Simulation summary

Crystal & Space group & System & Method & Remark & Result & observed \\
\hline
SiC & P-6m2 & - & DFT-PBE & - & theoretical smallest direct gap 2.754 eV & SiC (3C, F-43m): smallest direct gap 6.0 eV (298 K) \\
ordered SnS0.5Se0.5 & Pmn21 & - & rev-vdW-DF2 & - & theoretical VBM–CBM gap 0.60 eV & - \\
TaTi3N4 & P-3m1 & - & RPBE & doubtful: it includes the strain energy of another functional's geometry & formation energy -1.10 eV atom⁻¹ & - \\
ordered Hf0.5Zr0.5NbN2 & Pmm2 & - & MACE-MPA-0 (machine-learned potential) & - & modulus of rigidity (Hill average) 161.7 GPa; E_VRH 413.0 GPa; isotropic Poisson ratio (VRH) 0.278; polycrystalline longitudinal elastic wave velocity v_l 7.490 km s⁻¹; aggregate shear-wave velocity V_S 4.156 km s⁻¹; θ_D^el 613.4 K & - \\
Ca2NI & R-3m & -2% uniaxial strain along [11-20] & DFT-PBEsol & - & E_strained − E_unstrained 3.052 meV per atom; longitudinal stress in uniaxial tension (+) or compression (−) -2.238 GPa & - \\
ordered Ga0.6Al0.4P0.8As0.2 & Cm & +3% uniaxial strain along [001] & DFT-PBEsol & - & theoretical smallest direct gap 1.614 eV & - \\
MgZn2O3 & P3m1 & at 4 GPa & DFT-PBE & - & harmonic average of the effective mass of holes over crystal directions 0.644 m_0 & - \\
Sc3AlN & Pm-3m & - & DFT-r2SCAN & - & mean atomic volume 17.2 Å3/atom & - \\